We ran r2SCAN + T-matrix and Boltzmann transport on Mn incorporated on the Ga sublattice in GaSb (q = -1, S = 5/2, without phonon–carrier scattering, n$_{def}$ = 1×10²⁰ cm⁻³) (remark: this method missed its lab check on dopants that give free carriers; the defect's scattering is probably a little low; leaves out scattering by the defect's spin or reorientation) and found that its lattice thermal conductivity at 300 K (with only the defect's force-constant change) is 22.0 W/(m K). When Mg at an interstitial site in alpha-Ga$_2$O$_3$ in No. 167 (defects of charge +2 at 1×10²⁰ cm⁻³, no scattering by free electrons or holes, mean over crystal directions) is calculated with HSE06 (partly with r2SCAN force constants) + T-matrix and Boltzmann transport (remark: the same calculation in r2SCAN missed its lab check on dopants that give free carriers; the defect's scattering is probably a little low), the lattice thermal conductivity at 300 K (with only the defect's force-constant change, as if it had no mass) is 12.1 W/(m K). When Sn incorporated on the C sublattice in 3C-SiC (q = +2, S = 2/2, without phonon–carrier scattering, n$_{def}$ = 1×10²⁰ cm⁻³) is calculated with r2SCAN + T-matrix and Boltzmann transport (remark: this method missed its lab check on dopants that give free carriers; the defect's scattering is probably a little low; leaves out scattering by the defect's spin or reorientation; may not be converged in the phonon mesh; rough, as its electronic state depends on the k-points), the lattice thermal conductivity at 300 K (free paths limited by boundaries to 20 nm) is 26.0 W/(m K), the lattice thermal conductivity at 300 K (free paths limited by boundaries to 100 nm) is 49.7 W/(m K) and the lattice thermal conductivity at 300 K (free paths limited by boundaries to 1000 nm) is 72.2 W/(m K). We ran r2SCAN + T-matrix and Boltzmann transport on Ni on Hf's site in monoclinic HfO2 in P21/c (charge -2, 2 unpaired electrons, no free-carrier scattering, averaged over directions) (remark: this method missed its lab check on dopants that give free carriers; the defect's scattering is probably a little low; leaves out scattering by the defect's spin or reorientation; the host's anharmonic force constants fit less well than usual) and found that its lattice thermal conductivity at 300 K (1e17 defects/cm³) is 13.0 W/(m K), its lattice thermal conductivity at 300 K (1e18 defects/cm³) is 13.0 W/(m K), its lattice thermal conductivity at 300 K (1e19 defects/cm³) is 12.8 W/(m K), its lattice thermal conductivity at 300 K (1e20 defects/cm³) is 11.1 W/(m K) and its lattice thermal conductivity at 300 K (1e21 defects/cm³) is 6.35 W/(m K). When a substitutional Re atom in diamond (C) (q = +1, S = 2/2, without phonon–carrier scattering, n$_{def}$ = 1×10²⁰ cm⁻³) is calculated with r2SCAN + T-matrix and Boltzmann transport (remark: this method missed its lab check on dopants that give free carriers; leaves out scattering by the defect's spin or reorientation), the lattice thermal conductivity at 300 K (free paths limited by boundaries to 20 nm) is 60.8 W/(m K), the lattice thermal conductivity at 300 K (free paths limited by boundaries to 100 nm) is 158 W/(m K) and the lattice thermal conductivity at 300 K (free paths limited by boundaries to 1000 nm) is 280 W/(m K). When P incorporated on the Ga sublattice in GaInZnO$_4$ in No. 160 (ordered host, 1×10²⁰ defects per cm³ in charge state +2, excluding free-carrier scattering) is calculated with r2SCAN + T-matrix and Boltzmann transport (remark: this method missed its lab check on dopants that give free carriers; the defect's scattering is probably a little low; the real, disordered material conducts heat much less well), the lattice thermal conductivity at 300 K (along c) is 15.8 W/(m K). When Pb incorporated on the Mg sublattice in MgO (defect charge +2, carrier-phonon scattering not included) is calculated with PBEsol (partly with r2SCAN force constants) + T-matrix and Boltzmann transport (remark: the same calculation in r2SCAN missed its lab check on dopants that give free carriers; the defect's scattering is probably a little low), the lattice thermal conductivity at 300 K (1e17 defects/cm³) is 54.2 W/(m K), the lattice thermal conductivity at 300 K (1e18 defects/cm³) is 53.7 W/(m K), the lattice thermal conductivity at 300 K (1e19 defects/cm³) is 49.9 W/(m K), the lattice thermal conductivity at 300 K (1e20 defects/cm³) is 34.2 W/(m K) and the lattice thermal conductivity at 300 K (1e21 defects/cm³) is 12.0 W/(m K). When N at an interstitial site in bixbyite In$_2$O$_3$ (defects of charge +3 at 1 × 10²⁰ cm⁻³, no scattering by free electrons or holes) is calculated with HSE06 (partly with r2SCAN force constants) + T-matrix and Boltzmann transport (remark: the same calculation in r2SCAN missed its lab check on dopants that give free carriers; the defect's scattering is probably a little low; rough, as an atom is too loosely held to be harmonic), the lattice thermal conductivity at 300 K (with only the defect's force-constant change, as if it had no mass) is 9.66 W/(m K). We ran PBEsol (partly with r2SCAN force constants) + T-matrix and Boltzmann transport on Al at an interstitial site in zinc-blende BP in No. 216 (q = +2, 1 unpaired spin, defect density 1e20 cm⁻³, without phonon-carrier scattering) (remark: the same calculation in r2SCAN missed its lab check on dopants that give free carriers; leaves out scattering by the defect's spin or reorientation; from a small supercell, whose images affect the defect strongly; sensitive to a small gap between the defect's levels) and found that its lattice thermal conductivity at 300 K (free paths limited by boundaries to 20 nm) is 24.6 W/(m K), its lattice thermal conductivity at 300 K (free paths limited by boundaries to 100 nm) is 54.0 W/(m K) and its lattice thermal conductivity at 300 K (free paths limited by boundaries to 1000 nm) is 111 W/(m K). We ran r2SCAN + T-matrix and Boltzmann transport on a substitutional Rh atom in Si (defects of charge -1 at 1 × 10²⁰ cm⁻³, no scattering by free electrons or holes) (remark: this method missed its lab check on dopants that give free carriers; rough, as its electronic state depends on the k-points; its structure depends on the supercell's size) and found that its lattice thermal conductivity at 300 K (with only the defect's mass change) is 83.3 W/(m K) and its lattice thermal conductivity at 300 K (with only the defect's force-constant change) is 57.1 W/(m K).